Mg2PtO4 in #122 | r2SCAN | volume per atom: 11.1 Å³/atom